Simulation summary

[DFT-r2SCAN] Mg2PAt (I-42d): ΔEf = -0.84 eV atom⁻¹
[DFT (LDA)] SrCaBi2F10 (C2): theoretical energy band gap = 4.50 eV
[SevenNet-l3i5 (machine-learned potential)] AsCaRh (No. 187): K0 = 81 GPa
[DFT-r2SCAN] Ge4HfV4W2Zr (No. 107): ΔEf = -0.36 eV atom⁻¹